Computed values

| Formula | Space group | Case | Theory | Remark | Result |
|---|---|---|---|---|---|
| TiHF3 + AlH3 → TiH2F2 + AlH2F (gas-phase ligand exchange) | - | - | ωB97X-D3(BJ) | - | Ti-F distance (reacting bond in the first reactant) 1.75 Å; Ti-F Mayer bond order (reacting bond in the first reactant) 0.98; Hirshfeld charge on the Ti in the first reactant 0.75 e; Al-H distance (reacting bond in the second reactant) 1.59 Å; Al-H Mayer bond order (reacting bond in the second reactant) 0.95; Hirshfeld charge on the Al in the second reactant 0.49 e |
| bilayer of α-In2Se3-type Al2Se3 (fourfold side down) in AbBcA BcCaB stacking | - | stacking listed bottom to top, anions in uppercase | HSE06-D3(BJ) on r²SCAN+rVV10 geometries | not checked against measurements | electrostatic potential step (vacuum above minus below) -3881.6 mV |
| aqueous cleavage of the Si-Ge bond of SiH2-Ge on an edge of a ten-atom cage cut from silicon and capped with H, as on a (100) face, with Si elsewhere (a cluster model of SiGe) by F⁻ | - | with 3 extra explicit water molecules and 1 M etchant, via an associative route | LC-ωPBE-D3(BJ)/SMD//B3LYP-D4 | this method missed its lab check; no saddle was found, so a constrained structure stands in for it | Gibbs energy of the second transition state relative to the separated reactants (Si-Ge breaks, 25 °C) 94.7 kJ/mol |
| beta-Ga2O3 | C2/m | Sn on Ga's site next to Zn on Ga's site, charge +1, spin 1/2, on the Ga site with 4 O at a mean 1.84 Å and the Ga site with 6 O at a mean 2.00 Å, about Cs symmetry, nucleus: Sn with 6 O at 2.01 to 2.10 Å, part of the defect, 3.73 Å from the atom with the most spin | r²SCAN on HSE06 geometries | the isotropic part lacks core polarization | isotropic ¹¹⁹Sn hyperfine coupling a 13.2 MHz; axial ¹¹⁹Sn hyperfine coupling b (A∥ = a + 2b) -0.17 MHz |